| crystal | symmetry | system | theory | remark | density of states within about 0.4 eV of the Fermi level [states/eV per atom] |
|---|---|---|---|---|---|
| Zn₃CoO₄ | Pm | boron-on-zinc substitution (site 3 of 3), site fraction 1/12 | PBE | doubtful | 0.167 |
| Ni4Si3Ti | No. 146 | - | revTPSS | - | 0.589 |